Simulation summary

Compound & System & Functional & Remark & Si–H bond length in the adsorbate [Å] \\
\hline
SiHOC(CH3)(CHC(CH3)(O)) adsorbed on Pt(111) & - & rev-vdW-DF2 & - & 1.49 \\
SiH4* on CoSi2(111) (Si-terminated) with 9.9 Cl per nm² pre-adsorbed & surface cell area 1.12 nm² & rev-vdW-DF2 & the surface itself rearranges; the layer has a lower arrangement that the search missed; may include a further rebuilding of the surface & 1.49 \\